{"formula": "MgSe", "sg": "R3m", "xc": "r²SCAN+rVV10", "one-dimensional rms displacement of Mg atoms at 0 K [Å]": 0.061, "one-dimensional rms displacement of Se atoms at 0 K [Å]": 0.047}
{"formula": "zircon-type HfSiO4", "sg": "I4_1/amd", "case": "diffusion of oxygen-site chlorine via oxygen vacancies, 1+ charge state", "xc": "r2SCAN", "remark": "only the highest hops were relaxed with spin polarisation", "migration energy barrier E_mig (for transport at least along [0 0 1]) [eV]": 4.19}